{"compound": "RbLiGa2Br8", "space_group": "R-3", "method": "r2SCAN+rVV10", "quadrupole coupling size (Li) [MHz]": 0.0090, "highest NQR line (Li) [MHz]": 0.0045, "field gradient Vzz (Ga) [×10²¹ V/m²]": -0.31, "field gradient's asymmetry (Ga)": 0.00, "quadrupole coupling size (Ga) [MHz]": 1.29, "highest NQR line (Ga) [MHz]": 0.644}
{"compound": "GaRh5V2", "space_group": "Pbam, No. 55", "method": "DFT-r2SCAN", "quadrupole coupling size (Ga) [MHz]": 14.4, "highest NQR line (Ga) [MHz]": 7.21}
{"compound": "AlVNb2B8", "space_group": "P6/mmm, No. 191", "method": "DFT-r2SCAN", "quadrupole coupling size (V) [MHz]": 2.41, "highest NQR line (V) [MHz]": 0.517, "field gradient Vzz (Al) [×10²¹ V/m²]": 0.83, "field gradient's asymmetry (Al)": 0.00, "quadrupole coupling size (Al) [MHz]": 2.94, "highest NQR line (Al) [MHz]": 0.883}
{"compound": "AmKRb2Cl6", "space_group": "R-3m, No. 166", "method": "r2SCAN+rVV10", "quadrupole coupling size (K) [MHz]": 2.51, "highest NQR line (K) [MHz]": 1.26, "field gradient Vzz (Cl) [×10²¹ V/m²]": 2.41, "field gradient's asymmetry (Cl)": 0.32, "quadrupole coupling size (Cl) [MHz]": 4.76, "highest NQR line (Cl) [MHz]": 2.42}
{"compound": "CsBr2F", "space_group": "P4/mmm", "method": "r2SCAN+rVV10", "quadrupole coupling size (Br) [MHz]": 729, "highest NQR line (Br) [MHz]": 365, "field gradient Vzz (F) [×10²¹ V/m²]": 8.96, "field gradient's asymmetry (F)": 0.00}
{"compound": "TaAlO4", "space_group": "Pnc2, No. 30", "method": "DFT-r2SCAN", "quadrupole coupling size (Ta) [MHz]": 2445, "highest NQR line (Ta) [MHz]": 524}
{"compound": "AlZn3Au4La2", "space_group": "P-4m2, No. 115", "method": "DFT-r2SCAN", "quadrupole coupling size (Al) [MHz]": 2.21, "highest NQR line (Al) [MHz]": 0.663}
{"compound": "Al5TaMg2", "space_group": "I4/mmm, No. 139", "method": "DFT-r2SCAN", "quadrupole coupling size (Ta) [MHz]": 1136, "highest NQR line (Ta) [MHz]": 244}